Simulation summary

Crystal & Space group & Case & Functional & Remark & Result \\
\hline
ordered Ta0.375Nb0.625N & #156 & N-site O (site 6 of 8), dopant: O, 4.17% & DFT-PBEsol & - & N(E) within ~0.4 eV of E_F 0.095 states/eV per atom \\
Al1 Mg2 Na1 S4(100) surface & #121 & slab thickness = 6.0 Å & BLYP & - & E_vac − E_VBM 5.5 eV \\
Cu2Sb3 & R-3c & (10-11) surface, 14.0 Å film & SG4 & doubtful: it includes the strain energy of another functional's geometry & γ_surf 0.7 J/m² \\
B6 Mo1 Zr2(10-10) surface & #191 & slab thickness = 18.6 Å & hybrid DFT (HSE06) & doubtful: it includes the strain energy of another functional's geometry & γ_surf 2.9 J/m² \\
TiAgCuAl9 & P4mm & - & DFT (r2SCAN) & - & N(E) within ~0.4 eV of E_F 0.405 states/eV per atom \\
As1 Ga3 P2 & #12 & neutral P self-interstitial, vs. pure elements, 36 atoms/cell & WC & doubtful: it includes the strain energy of another functional's geometry & formation enthalpy 2.8 eV \\
YZr3 & P63/mmc & (10-10) surface, 11.4 Å film & DFT-PBEsol & - & N(E) within ~0.2 eV of E_F 1.189 states/eV per atom \\
rubidium copper trifluoride(100) surface & #140 & slab thickness = 8.8 Å & hybrid DFT (HSE06) & - & calculated E_g 0.0 eV \\